Simulation summary

When the removal of one surface atom as H2O(g) on HF-covered hydroxylated α-Al2O3(0001) (bridging OH 15.3 nm⁻², HF 4.4 nm⁻²) (1.37 nm² supercell) is calculated with RPBE//r²SCAN+rVV10 (remark: not checked against measurements; a rebuilt layer, which a real surface needn't reach; an upper bound), the removal energy at the easiest site found, with any ligands taken from the surface is 0.36 eV. When the removal of one surface atom as SiCl4(g) on Si(110) terminated with 1 ML H (one per top Si atom) and loaded with 3.2 HCl/nm² (1.25 nm² supercell) is calculated with r²SCAN+rVV10 (remark: not checked against measurements; a rebuilt layer, which a real surface needn't reach; an upper bound), the removal energy at the easiest site found, with any ligands taken from the surface is 2.75 eV. When the removal of one surface atom as H2O(g) on otherwise bare amorphous HfO2 slab carrying 7.5 adsorbed HBr per nm² (1.20 nm² supercell) is calculated with rev-vdW-DF2//r²SCAN+rVV10 (remark: not checked against measurements; a rebuilt layer, which a real surface needn't reach; an upper bound; one patch of a glass that a learned potential made), the removal energy at the easiest site found, with any ligands taken from the surface is 1.27 eV. We ran rev-vdW-DF2//r²SCAN+rVV10 on the removal of one surface atom as GeBr2(g) on Br-covered Ge(100) at 1.6 Br atoms/nm², starting from the clean p(2×2) buckled-dimer surface (1.28 nm² supercell) (remark: not checked against measurements; an upper bound) and found that its removal energy at the easiest site found, with any ligands taken from the surface is 3.03 eV. We ran r²SCAN+rVV10 on the removal of one surface atom as SiI(g) on 2×1-reconstructed Si0.5Ge0.5(100) surface, one H per dimer atom, after 4.9 H per square nanometre are replaced by I (1.23 nm² supercell) (remark: not checked against measurements; an upper bound; one random arrangement of the alloy) and found that its removal energy at the easiest site found, with any ligands taken from the surface is 5.45 eV. When the removal of one surface atom as CuH(g) on initially bare Cu(111), after adsorbing 27.3 H per nm² (0.66 nm² cell) is calculated with rev-vdW-DF2//r²SCAN+rVV10 (remark: not checked against measurements; a rebuilt layer, which a real surface needn't reach; an upper bound), the removal energy at the easiest site found, with any ligands taken from the surface is 3.08 eV. We ran HSE06//r²SCAN+rVV10 on the removal of one surface atom as AlF3(g) on AlN(10-10), with one F on each top Al and one H on each top N, after adsorbing 2.2 HF per nm² (0.93 nm² cell) (remark: not checked against measurements; a rebuilt layer, which a real surface needn't reach; an upper bound) and found that its removal energy at the easiest site found, with any ligands taken from the surface is 4.22 eV. We ran rev-vdW-DF2//r²SCAN+rVV10 on the removal of one surface atom as H2O(g) on hydroxylated monoclinic ZrO2(-111) with 4.5×10¹⁴ bridging OH/cm², after adsorbing 0.8×10¹⁴ HF/cm² (1.33 nm² supercell) (remark: not checked against measurements; a rebuilt layer, which a real surface needn't reach; an upper bound) and found that its removal energy at the easiest site found, with any ligands taken from the surface is 1.09 eV. We ran rev-vdW-DF2//r²SCAN+rVV10 on the removal of one surface atom as AlI3(g) on RuAl(110) slab, initially bare, with I surface coverage of 8.0 atoms per square nanometre (1.00 nm² supercell) (remark: not checked against measurements; an upper bound; r2SCAN+rVV10's magnetism here may be an artefact) and found that its removal energy at the easiest site found, with any ligands taken from the surface is 3.81 eV. When the removal of one surface atom as C(g) on O-covered diamond(100) at 7.9 O atoms/nm², starting from the clean (2×1) symmetric-dimer surface (1.01 nm² supercell) is calculated with HSE06//r²SCAN+rVV10 (remark: not checked against measurements; a rebuilt layer, which a real surface needn't reach; an upper bound; r2SCAN+rVV10's magnetism here may be an artefact), the removal energy at the easiest site found, with any ligands taken from the surface is 11.55 eV. We ran r²SCAN+rVV10 on the removal of one surface atom as Ru(g) on bare Ru(0001) following fluorine adsorption, 15.9 × 10¹⁴ cm⁻² F added (0.76 nm² supercell) (remark: not checked against measurements; an upper bound) and found that its removal energy at the easiest site found, with any ligands taken from the surface is 6.48 eV. We ran r²SCAN+rVV10 on the removal of one surface atom as AlBr(g) on bare Al(111) following bromine adsorption, 4.8 × 10¹⁴ cm⁻² Br added (0.83 nm² supercell) (remark: not checked against measurements; a rebuilt layer, which a real surface needn't reach; an upper bound) and found that its removal energy at the easiest site found, with any ligands taken from the surface is 2.27 eV. We ran RPBE//r²SCAN+rVV10 on the removal of one surface atom as GaBr3(g) on rearranged bare β-Ga2O3(010) after HBr adsorption to a coverage of 5.1 nm⁻² (1.37 nm² supercell) (remark: not checked against measurements; a rebuilt layer, which a real surface needn't reach; an upper bound) and found that its removal energy at the easiest site found, with any ligands taken from the surface is 1.57 eV. When the removal of one surface atom as SiBr4(g) on initially bare α-quartz SiO2(0001), closed by siloxane bridges, after adsorbing 7.0 HBr per nm² (1.44 nm² cell) is calculated with rev-vdW-DF2//r²SCAN+rVV10 (remark: not checked against measurements; a rebuilt layer, which a real surface needn't reach; an upper bound), the removal energy at the easiest site found, with any ligands taken from the surface is 1.33 eV. When the removal of one surface atom as SiF(g) on 4H-SiC(0001), with one H on each top Si atom, after replacing 3.1 H per nm² by F (0.98 nm² supercell) is calculated with r²SCAN+rVV10 (remark: not checked against measurements; an upper bound; on the hexagonally stacked one of this polytype's two terraces), the removal energy at the easiest site found, with any ligands taken from the surface is 9.68 eV.